First-principles data

A Zn atom (bonded to 4 O; 2.97 Å from the defect) at interstitial H (charge +1; as a hydroxyl; nearest metals Ga at 2.4 Å, In at 2.6 Å, Ga at 2.8 Å, Ga at 2.9 Å and Zn at 3.0 Å) in amorphous InGaZnO4 was studied in LAK on r2SCAN geometries (remark: such values missed their lab check; a learned potential made the glass; includes a lasting rearrangement of the glass), where its ⁶⁷Zn NMR quadrupolar coupling parameter C_Q equals -26.5 MHz.